Simulation summary

With RPBE on rescaled r2SCAN geometries, we obtain for Ar bound to the Al vacancy in ScAl in Pm-3m (remark: not checked against measurements) a log₁₀(N_vac/N_host) for a trapped Ar fraction of 0.5 at T = 100 °C of -44.7, a log₁₀(N_vac/N_host) for a trapped Ar fraction of 0.5 at T = 400 °C of -25.3 and a log₁₀(N_vac/N_host) for a trapped Ar fraction of 0.5 at T = 800 °C of -16.3. With PBEsol on rescaled r2SCAN geometries, we obtain for Ar bound to the Ru vacancy in RuSi in Pm-3m (remark: not checked against measurements; the small cell strains the interstitial, raising its energy) a log₁₀(N_vac/N_host) for a trapped Ar fraction of 0.5 at T = 100 °C of -71.8, a log₁₀(N_vac/N_host) for a trapped Ar fraction of 0.5 at T = 400 °C of -39.5 and a log₁₀(N_vac/N_host) for a trapped Ar fraction of 0.5 at T = 800 °C of -24.5.